Simulation summary

compound; symmetry; system; method; maximum PM-phase persistent d-shell moment [Bohr magnetons]; largest instantaneous d-shell moment m_inst [Bohr magnetons]; quasiparticle mass enhancement
MoWPt₄Co₂; Amm2, #38; (1+1) SL; PBEsol+DMFT; 0.476; 1.789; 1.418